We ran HSE06 on substitutional Er on the Al site in aluminium antimonide (F-43m, #216) and found that its shortest Er–Sb bond length, q = 0 is 2.89 angstrom and its displacement of Er from the lattice site in charge state 0 is 0.22 angstrom.